DFT results

Task: estimate the HSE06 ΔSCF on r²SCAN+rVV10 geometries result for a surface Hf atom (bonded to 3 O and 4 F, and to O of the adsorbate; 2.2 Å below the adsorbate-free surface's top heavy atom) beside intact adsorbed W(CO)6 on fluorinated m-HfO2(-111) slab with 18.3 F atoms per nm² of surface (adsorption density 0.76 nm⁻²) (remark: its lab check passed, but had no case like this; the surface is metastable, as it has a lower form; a bond of the surface opens; less sure, as electrons probably drifted into a level that the hole pulls down; less sure for a transition metal in a compound).
Answer: Hf 4f7/2 core-level shift with respect to the substrate line 1.00 eV

Q: What does PBEsol ΔSCF on r²SCAN+rVV10 geometries give for a Hf atom (bonded to 4 Cl, and to 2 O of the surface) of intact adsorbed HfCl4 on hydroxylated (0001) surface of α-Al2O3 with OH coverages of 5.1 nm⁻² (terminal) and 5.1 nm⁻² (bridging) (adsorption density 0.73 nm⁻²) (remark: not checked against measurements; a bond of the surface opens; less sure for a transition metal in a compound)?
A: The Hf 4f7/2 XPS peak shift in binding energy, referenced to Hf with 4 bonded Cl neighbours in HfCl4 vapour is -0.78 eV.

Task: estimate the PBEsol ΔSCF on r²SCAN+rVV10 geometries result for a Hf atom (in C8H21HfN2S; bonded to 2 N and S, and to 2 O of the surface) of the adsorbed product of the step O-Hf(NEt2)3* + H2S → O-Hf(NEt2)2(SH)* + HNEt2 (earlier: Hf(NEt2)4 binds at O-H and loses NEt2 as HNEt2) on hydroxylated α-cristobalite SiO2(101) (single silanols, 4.9 OH/nm²) (adsorption density 0.61 nm⁻²) (remark: not checked against measurements; the product may have lower forms; less sure for a transition metal in a compound).
Answer: core-level Hf 4f7/2 binding-energy shift (relative to Hf bonded to 4 N in gaseous Hf(NEt2)4) 0.90 eV

Task: estimate the HSE06 ΔSCF on r²SCAN+rVV10 geometries result for a Hf atom (bonded to 4 N, and to O of the surface) of intact adsorbed Hf(NMe2)4 on (OH + H)/AlN(10-10) (one Al-OH bond per top Al, one N-H bond per top N) (adsorption density 1.08 nm⁻²) (remark: not checked against measurements; the surface is metastable, as it has a lower form; at best metastable, as a reacted form is lower; less sure for a transition metal in a compound).
Answer: Hf 4f7/2 binding energy shift relative to Hf bonded to 4 N in gas-phase Hf(NMe2)4 -0.75 eV